Task: estimate the hybrid DFT (HSE06) result for La on Si's site near the interface of SiO2 on the polar faces of 4H-SiC (0.9 Å into the 4H-SiC from interface 2, the C face, (000-1), of 4H-SiC against SiO2, at a site bonded to 4 C) (remark: one site in one model; one charge is only metastable; includes a wider rearrangement of the stack; not converged with the cell's size).
Answer: -1/-2 trap level above the valence band edge of 4H-SiC 3.57 eV, -1/-2 defect level measured down from the conduction-band bottom of 4H-SiC -0.43 eV, thermodynamic transition level ε(-1/-2) relative to the valence band maximum of amorphous SiO2 5.92 eV and Ec − E(-1/-2), amorphous SiO2 1.55 eV